CaCuF4 (space group I4/mcm, No. 140); r2SCAN+rVV10; shear modulus: 39 GPa; Young's modulus: 103 GPa
Cd2ScTaO6 (space group P21/c); r²SCAN; shear modulus: 84 GPa; Young's modulus: 220 GPa
beta-VO(PO4) (space group Pnma); r²SCAN; shear modulus: 37.6 GPa; Young's modulus: 90.5 GPa
Zn2(NH2)F3 (space group C2, No. 5); r2SCAN+rVV10; shear modulus: 24.2 GPa; Young's modulus: 63.1 GPa
LiB3 (space group P4/mbm, No. 127); r²SCAN; shear modulus: 86 GPa; Young's modulus: 207 GPa
TbScTa2O8 (space group P2, No. 3); r²SCAN; shear modulus: 50.9 GPa; Young's modulus: 136 GPa
KN3 (space group Pnnm, No. 58); r2SCAN+rVV10; shear modulus: 3.4 GPa; Young's modulus: 9.8 GPa
Ba2SnI6 (space group P31m, No. 157); r2SCAN+rVV10; shear modulus: 11.7 GPa; Young's modulus: 29.8 GPa
fergusonite-type NdTaO4; r²SCAN; shear modulus: 68 GPa; Young's modulus: 177 GPa
Pd2CuZn (space group Fm-3m, No. 225); r²SCAN; shear modulus: 62 GPa; Young's modulus: 165 GPa
BiB3O6 (space group Pca21); r²SCAN; shear modulus: 115 GPa; Young's modulus: 274 GPa
V2O5 (space group Cc, No. 9); r2SCAN+rVV10; shear modulus: 30.5 GPa; Young's modulus: 73.7 GPa
Ba2NH (space group P-3m1); r2SCAN+rVV10; shear modulus: 19.6 GPa; Young's modulus: 49.5 GPa
Th6Si5Te3 (space group R-3m, No. 166); r²SCAN; shear modulus: 42 GPa; Young's modulus: 107 GPa
LuZnAsO (space group R-3m, No. 166); r²SCAN; shear modulus: 56 GPa; Young's modulus: 143 GPa
FrUTaO6 (space group P2/c, No. 13), NM calculation; r²SCAN; shear modulus: 61.6 GPa; Young's modulus: 153 GPa